First-principles data

When LiPd2AlO6 [C2/m] is calculated with r2SCAN+rVV10, the D_calc is 5.28 g/cc, the decomposition energy (negative if stable) is 77 meV/atom and the cohesive energy per atom is 4.61 eV/atom.
We ran r2SCAN+rVV10 on hexagonal Gd2In [#194] and found that its ΔEf is -0.5 eV/atom.
We ran r2SCAN meta-GGA on Li3MnCuP2 [P4/nmm] and found that its atomic volume is 14 A^3/atom.
When tetragonal Mg4MnN4F [#82] is calculated with r2SCAN+rVV10, the ΔEf is -1.2 eV/atom.
When monoclinic Ca2La2GaBr5 [#12] is calculated with rev-vdW-DF2, the D_calc is 4.18 g/cc, the decomposition energy (negative if stable) is 85 meV/atom and the total DOS at the Fermi energy is 0.07 per eV per atom.
When tetragonal CrSbO4 [#109] (start: r²SCAN) is calculated with spin-polarised G0W0 from r2SCAN (with PBE+U's spin-orbit coupling added), the r2SCAN+G0W0 band gap with SOC is 2.22 eV, the splitting between majority- and minority-spin CBMs in r²SCAN-based G0W0 with spin-orbit interaction is 0.00 eV and the energy of the lowest unoccupied d level above the conduction band minimum (G0W0 on r2SCAN, with SOC) is 1.33 eV.
When TlSe-type TlInSe2 is calculated with r2SCAN+rVV10 (remark: without LO-TO splitting), the highest optical phonon frequency at Γ is 235 cm-1.
When orthorhombic Li2CoCl4 [#65] is calculated with r2SCAN+U+rVV10, the ΔEf is -1.6 eV/atom.
When PdF2 [Fd-3m] is calculated with GGA-PBE, the D_calc is 4.22 g/cc, the decomposition energy (negative if stable) is 108 meV/atom and the cohesive energy per atom is 3.02 eV/atom. Measurements on PdF2 (phase not stated) find a cohesive energy of 3.46 eV per atom (heats of formation). Measurements on PdF2 (tetragonal, P42/mnm) find a density of 5.8 g/cm³.
We ran vdW-DF-cx on SmAgS2 [P-3m1] (remark: 4f levels left out) and found that its calculated VBM–CBM gap is 1.1 eV.
We ran r2SCAN+U+rVV10 on monoclinic ZrMoBr2Cl6 [#3] and found that its total magnetic moment per atom is 0.0 μB/atom.
We ran r2SCAN+U on Co2Ta4O13 [C2/m] and found that its total magnetic moment per atom is 0.0 μB/atom.